Calculated properties

formula  system  theory  remark  nuclear quadrupole interaction constant C_Q(¹¹⁵In) [MHz]
a-InGaZnO$_4$  In atom (bonded to 4 O; 2.61 Å from the defect) at interstitial H (charge +1; as a hydroxyl; nearest metals In at 2.4 Å, Zn at 2.5 Å, Zn at 2.6 Å, In at 2.6 Å and Ga at 2.7 Å)  HSE06 on r2SCAN geometries  such values missed their lab check, which had only other elements; a learned potential made the glass  -182